Hf6Rh5Pd in Immm by r2SCAN => unscreened plasma energy of free electrons 4.72 eV, least unscreened plasma energy over polarisations 3.79 eV, lowest plasmon 12.27 eV, plasmonic quality −ε1/ε2 at 633 nm 0.72, sunlight absorbed by an opaque piece 37 %, daylight through a 10 nm film 51 %
Y2Ni4GeP3 in P-4m2, No. 115 by r2SCAN => unscreened plasma energy of free electrons 3.81 eV, least unscreened plasma energy over polarisations 2.89 eV, lowest plasmon 18.46 eV, sunlight absorbed by an opaque piece 47 %, daylight through a 10 nm film 28 %, width of hyperbolic range 0.00 eV
Co3Ge in P63/mmc, No. 194 by r2SCAN => unscreened plasma energy of free electrons 5.02 eV, least unscreened plasma energy over polarisations 4.52 eV, lowest plasmon 19.04 eV, plasmonic quality −ε1/ε2 at 633 nm 0.27, sunlight absorbed by an opaque piece 35 %, daylight through a 10 nm film 21 %
Zr3NiPtAuZn3 in P-6 by r2SCAN => unscreened plasma energy of free electrons 3.31 eV, least unscreened plasma energy over polarisations 2.26 eV, lowest plasmon 13.69 eV, sunlight absorbed by an opaque piece 42 %, daylight through a 10 nm film 17 %, width of hyperbolic range 0.00 eV
EuCdSn in P63mc by r2SCAN => unscreened plasma energy of free electrons 1.49 eV, least unscreened plasma energy over polarisations 1.09 eV, lowest plasmon 11.20 eV, sunlight absorbed by an opaque piece 48 %, daylight through a 10 nm film 12 %, width of hyperbolic range 0.00 eV
Pt9AgIn2 in P4/mmm, No. 123 by r2SCAN => unscreened plasma energy of free electrons 4.79 eV, least unscreened plasma energy over polarisations 4.52 eV, lowest plasmon 22.91 eV, plasmonic quality −ε1/ε2 at 633 nm 0.40, sunlight absorbed by an opaque piece 32 %, daylight through a 10 nm film 19 %
CaY3Te4 in Cmmm, No. 65 by r2SCAN+rVV10 => unscreened plasma energy of free electrons 4.53 eV, least unscreened plasma energy over polarisations 4.23 eV, lowest plasmon 15.63 eV, plasmonic quality −ε1/ε2 at 633 nm 0.04, sunlight absorbed by an opaque piece 50 %, daylight through a 10 nm film 82 %
Sn3BiAs4 in Cmmm by r2SCAN+rVV10 => unscreened plasma energy of free electrons 6.81 eV, least unscreened plasma energy over polarisations 6.52 eV, lowest plasmon 16.23 eV, plasmonic quality −ε1/ε2 at 633 nm 0.82, sunlight absorbed by an opaque piece 21 %, daylight through a 10 nm film 9 %
La2MgPt3Ge4 in P-4m2, No. 115 by r2SCAN => unscreened plasma energy of free electrons 4.50 eV, least unscreened plasma energy over polarisations 2.98 eV, lowest plasmon 13.83 eV, sunlight absorbed by an opaque piece 46 %, daylight through a 10 nm film 33 %, width of hyperbolic range 0.00 eV
ThSbTe in P4/nmm, No. 129 by r2SCAN+rVV10 => unscreened plasma energy of free electrons 4.22 eV, least unscreened plasma energy over polarisations 1.05 eV, lowest plasmon 16.07 eV, sunlight absorbed by an opaque piece 54 %, daylight through a 10 nm film 43 %, width of hyperbolic range 0.82 eV
Sc4Rh5Ga in P4/mmm, No. 123 by r2SCAN => unscreened plasma energy of free electrons 2.71 eV, least unscreened plasma energy over polarisations 2.26 eV, lowest plasmon 11.35 eV, plasmonic quality −ε1/ε2 at 633 nm 0.23, sunlight absorbed by an opaque piece 43 %, daylight through a 10 nm film 39 %
ordered SrCu3Ga0.5Al0.5 in R-3m, No. 166 by r2SCAN => unscreened plasma energy of free electrons 3.51 eV, least unscreened plasma energy over polarisations 3.23 eV, lowest plasmon 11.18 eV, plasmonic quality −ε1/ε2 at 633 nm 1.0, sunlight absorbed by an opaque piece 33 %, daylight through a 10 nm film 38 %
UPS in P4/nmm, No. 129 by r2SCAN => unscreened plasma energy of free electrons 3.95 eV, least unscreened plasma energy over polarisations 0.63 eV, lowest plasmon 18.27 eV, sunlight absorbed by an opaque piece 53 %, daylight through a 10 nm film 56 %, width of hyperbolic range 0.05 eV
Ba2AuGa3Sn4 in P-4m2, No. 115 by r2SCAN => unscreened plasma energy of free electrons 4.63 eV, least unscreened plasma energy over polarisations 1.58 eV, lowest plasmon 11.39 eV, plasmonic quality −ε1/ε2 at 633 nm 0.11, sunlight absorbed by an opaque piece 38 %, daylight through a 10 nm film 20 %
Ru2RhGa3 in P4/mmm, No. 123 by r2SCAN => unscreened plasma energy of free electrons 6.00 eV, least unscreened plasma energy over polarisations 5.23 eV, lowest plasmon 19.70 eV, sunlight absorbed by an opaque piece 42 %, daylight through a 10 nm film 37 %, width of hyperbolic range 0.00 eV
AgPtSe4 in Imma, No. 74 by r2SCAN+rVV10 => unscreened plasma energy of free electrons 1.89 eV, least unscreened plasma energy over polarisations 0.74 eV, lowest plasmon 18.02 eV, sunlight absorbed by an opaque piece 60 %, daylight through a 10 nm film 26 %, width of hyperbolic range 0.31 eV
SrPd2InGa2 in P-3m1, No. 164 by r2SCAN => unscreened plasma energy of free electrons 5.54 eV, least unscreened plasma energy over polarisations 1.96 eV, lowest plasmon 12.45 eV, plasmonic quality −ε1/ε2 at 633 nm 0.42, sunlight absorbed by an opaque piece 35 %, daylight through a 10 nm film 36 %
YSc2As3 in P-3m1 by r2SCAN => unscreened plasma energy of free electrons 2.36 eV, lowest plasmon 16.81 eV, sunlight absorbed by an opaque piece 59 %, daylight through a 10 nm film 33 %, width of hyperbolic range 0.00 eV, mean interband ε2 from 800 to 2500 nm 7.2
EuAg2Si2 in I4/mmm, No. 139 by r2SCAN => unscreened plasma energy of free electrons 3.79 eV, least unscreened plasma energy over polarisations 3.07 eV, sunlight absorbed by an opaque piece 47 %, daylight through a 10 nm film 35 %, mean interband ε2 from 800 to 2500 nm 31
Y4Ni3In16 in P4/mmm, No. 123 by r2SCAN => unscreened plasma energy of free electrons 3.47 eV, least unscreened plasma energy over polarisations 2.41 eV, lowest plasmon 12.35 eV, plasmonic quality −ε1/ε2 at 633 nm 0.13, sunlight absorbed by an opaque piece 35 %, daylight through a 10 nm film 15 %
Y2RhSn4 in Amm2 by r2SCAN => unscreened plasma energy of free electrons 3.73 eV, least unscreened plasma energy over polarisations 2.62 eV, lowest plasmon 13.44 eV, sunlight absorbed by an opaque piece 45 %, daylight through a 10 nm film 23 %, width of hyperbolic range 0.00 eV
ScAu5Zn6 in Immm, No. 71 by r2SCAN => unscreened plasma energy of free electrons 4.71 eV, least unscreened plasma energy over polarisations 4.19 eV, lowest plasmon 11.67 eV, plasmonic quality −ε1/ε2 at 633 nm 0.48, sunlight absorbed by an opaque piece 29 %, daylight through a 10 nm film 15 %
Mg2Pd3Au4 in C2/m by r2SCAN => unscreened plasma energy of free electrons 6.14 eV, least unscreened plasma energy over polarisations 5.73 eV, plasmonic quality −ε1/ε2 at 633 nm 0.60, sunlight absorbed by an opaque piece 31 %, daylight through a 10 nm film 34 %, width of hyperbolic range 0.00 eV
Lu5Sn3O in P63/mcm, No. 193 by r2SCAN => unscreened plasma energy of free electrons 2.00 eV, least unscreened plasma energy over polarisations 1.86 eV, lowest plasmon 14.65 eV, sunlight absorbed by an opaque piece 53 %, daylight through a 10 nm film 26 %, width of hyperbolic range 0.00 eV
Sr4Bi2N in Cmmm, No. 65 by r2SCAN+rVV10 => unscreened plasma energy of free electrons 2.27 eV, least unscreened plasma energy over polarisations 1.63 eV, lowest plasmon 9.78 eV, sunlight absorbed by an opaque piece 69 %, daylight through a 10 nm film 62 %, width of hyperbolic range 0.17 eV
Ti2NiAl3 in P63/mmc by r2SCAN => unscreened plasma energy of free electrons 2.52 eV, least unscreened plasma energy over polarisations 2.12 eV, lowest plasmon 17.52 eV, plasmonic quality −ε1/ε2 at 633 nm 0.02, sunlight absorbed by an opaque piece 44 %, daylight through a 10 nm film 23 %
Mg3Ir2In2 in R-3m, No. 166 by r2SCAN => unscreened plasma energy of free electrons 4.97 eV, least unscreened plasma energy over polarisations 2.98 eV, lowest plasmon 13.30 eV, plasmonic quality −ε1/ε2 at 633 nm 0.16, sunlight absorbed by an opaque piece 39 %, daylight through a 10 nm film 28 %
Fe2TaIn in Fm-3m, No. 225 by r2SCAN => unscreened plasma energy of free electrons 3.10 eV, lowest plasmon 16.23 eV, sunlight absorbed by an opaque piece 46 %, daylight through a 10 nm film 29 %, mean interband ε2 from 800 to 2500 nm 34
Rh5CuAl6 in Immm, No. 71 by r2SCAN => unscreened plasma energy of free electrons 4.42 eV, least unscreened plasma energy over polarisations 3.54 eV, lowest plasmon 19.87 eV, plasmonic quality −ε1/ε2 at 633 nm 0.44, sunlight absorbed by an opaque piece 40 %, daylight through a 10 nm film 40 %
antiperovskite Mn3PtN in Pm-3m by r2SCAN => unscreened plasma energy of free electrons 2.40 eV, sunlight absorbed by an opaque piece 47 %, daylight through a 10 nm film 23 %, mean interband ε2 from 800 to 2500 nm 26
CaY3Pd4 in P4/mmm by r2SCAN => unscreened plasma energy of free electrons 5.77 eV, least unscreened plasma energy over polarisations 5.71 eV, lowest plasmon 10.24 eV, plasmonic quality −ε1/ε2 at 633 nm 0.96, sunlight absorbed by an opaque piece 38 %, daylight through a 10 nm film 50 %
Pt2Bi in C2/m, No. 12 by r2SCAN => unscreened plasma energy of free electrons 4.92 eV, least unscreened plasma energy over polarisations 4.22 eV, lowest plasmon 11.69 eV, plasmonic quality −ε1/ε2 at 633 nm 0.36, sunlight absorbed by an opaque piece 35 %, daylight through a 10 nm film 22 %